First-principles data

AgScY2O (P4/mmm) | r2SCAN | permittivity at 633 nm (ε1) 1.8 | permittivity at 633 nm (ε2) 16
In2La3 (P4/mbm) | r2SCAN | formation energy -0.53 eV/atom
C4H8ClN3O (P21/c) | r²SCAN+rVV10 | field gradient Vzz (O) -15.2 ×10²¹ V/m² | field gradient's asymmetry (O) 0.04 | quadrupole coupling size (O) 9.41 MHz | highest NQR line (O) 2.82 MHz | field gradient Vzz (Cl) -2.77 ×10²¹ V/m² | field gradient's asymmetry (Cl) 0.96
Rb2HgSeBr6 (I4/mmm) | r²SCAN+rVV10 shifted to the HSE06 gap | refractive index at long wavelengths 2.43 | electronic permittivity 5.92 | refractive index at 589 nm 3.03 | birefringence at long wavelengths 0.124 | birefringence at 589 nm 0.690 | onset of direct absorption at 1 per μm 1.87 eV
Co2P2O7 (C2/c) | r²SCAN+U shifted to the HSE06 gap | refractive index at long wavelengths 1.70 | electronic permittivity 2.90 | refractive index at 589 nm 1.72 | birefringence at long wavelengths 0.057 | birefringence at 589 nm 0.061 | Abbe number 57
SnCuSbS4 (Imma) | r2SCAN | elastic constant (C11) 106 GPa | elastic constant (C12) 43.7 GPa | elastic constant (C13) 54.4 GPa | elastic constant (C22) 118 GPa | elastic constant (C23) 61.5 GPa | elastic constant (C33) 95.1 GPa
KBiZn2Cl8 (R-3) | r²SCAN+rVV10 | band centre from the valence band top (filled shells, Zn 3d) -5.34 eV | electrons per atom (filled shells, Cl 3p) 5.6 | band centre from the valence band top (filled shells, Cl 3p) -1.87 eV
PaBe2Cs3O6 (P-3m1) | r2SCAN | electron mass (in the ab plane) 1.3 m_e | electron mass (along c) 1.6 m_e